DFT results

Crystal & Method & ΔE_f relative to the binaries [meV per atom] \\
\hline
20-µm-thick 4H-BN layer with a doping concentration of 4 × 10¹⁵ cm⁻³ & PBEsol & 6.9 \\
10 µm of 2H-SiC, doped to 3e15 cm⁻³ & PBEsol & 0.6 \\